First-principles data

Crystal & Space group & System & Functional & Remark & Result \\
\hline
Cu$_{3}$Mg$_{2}$Ge & P6$_{3}$/mmc, no. 194 & Ni$_{\mathrm{Cu}}$, 1 out of 18 & DFT-PBEsol & - & DOS within ~0.4 eV of E$_{F}$ 0.231 states/eV per atom \\
AlPt$_{6}$Zr & P4/mmm, no. 123 & neutral V$_{\mathrm{Pt}}$ (next to 4 Al and 8 Pt), calculated in a cell of 32 atoms & DFT-r2SCAN & - & DOS within ~0.4 eV of E$_{F}$ 0.411 states/eV per atom \\
AlTi$_{3}$C & C2/m, no. 12 & Sb$_{\mathrm{Ti}}$, 1 out of 21 & DFT-HSE06 & - & DOS within ~0.4 eV of E$_{F}$ 0.469 states/eV per atom \\
AlGa$_{2}$In$_{5}$N$_{8}$ & P3m1, no. 156 & C$_{\mathrm{N}}$ (site 2 of 8), 1 out of 24 & DFT-r2SCAN & - & substitution energy 3.16 eV \\
Ag2Cu & P3m1 & - & DFT-r2SCAN & - & a-axis length 2.826 Å; c lattice constant 20.15 Å \\
Ga$_{3}$PdRh$_{2}$Sc$_{3}$ & P31m, no. 157 & - & optB88-vdW & - & DOS within ~0.4 eV of E$_{F}$ 0.677 states/eV per atom \\
NaLuPd6O8 & Pm-3 & neutral Pd vacancy, 32-atom cell, from the pure elements & DFT-HSE06 & doubtful: it includes the strain energy of another functional's geometry & E$_{f}$ 2.35 eV \\
CoZrGe & P4/nmm, no. 129 & - & DFT-PBEsol & - & DOS within ~0.2 eV of E$_{F}$ 0.876 states/eV per atom \\
Ga$_{7}$PAs$_{5}$Sb & P1, no. 1 & Si$_{\mathrm{Ga}}$ (site 3 of 7), 1 out of 14 & AM05 & doubtful: it includes the strain energy of another functional's geometry & substitution energy 1.17 eV \\
ilmenite FeTiO3 & R-3 & - & PBEsol+DMFT & doubtful: differences from other cells or methods may come from unequal k-meshes, smearings or other settings & theoretical band gap E$_{g}$ 1.88 eV \\
AuPt$_{2}$Ni$_{2}$Sc & Imm2, no. 44 & - & DFT-PBEsol & - & theoretical band gap E$_{g}$ 0.00 eV \\
Hg$_{2}$K$_{2}$AsSb & P3m1, no. 156 & neutral K$_{\mathrm{i}}$, 24-atom simulation cell, with respect to the elemental phases & PET-OMAD-S (machine-learned potential) & - & E$_{f}$ 0.19 eV \\
In$_{2}$S$_{3}$ (indium(III) sulfide) & Fddd, no. 70 & neutral V$_{\mathrm{In}}$ (site 2 of 2), calculated in a cell of 40 atoms & DFT-r2SCAN & - & mean outward NN displacement Δr around the defect 0.138 Å; largest displacement magnitude among host-lattice atoms 0.252 Å \\
Al$_{6}$In$_{2}$As$_{3}$Sb$_{5}$ & R3m, no. 160 & Te$_{\mathrm{Sb}}$ (site 5 of 5), 1 out of 15 & GAM & doubtful: it includes the strain energy of another functional's geometry & substitution energy 0.50 eV \\
CuIr$_{4}$ & I4/m, no. 87 & - & DFT-PBEsol & - & cell volume per atom 13.6 Å³ per atom \\
AuPdO$_{2}$ & P6$_{3}$/mmc, no. 194 & Ga$_{\mathrm{Au}}$, 1 out of 8 & TM & doubtful: it includes the strain energy of another functional's geometry & substitution energy -1.13 eV \\